Simulation summary

Formula & Symmetry & Theory & Mean distance between the ruthenium site and the 6 closest atoms [angstrom] \\
\hline
Ru$_{2}$O$_{3}$ & C2/m, monoclinic & r²SCAN & 2.073 \\
Ca2RuBiO6 & C2/m & r²SCAN & 1.966 \\
TiWRu$_{2}$Si$_{4}$ & P2/m, monoclinic & r²SCAN & 2.469 \\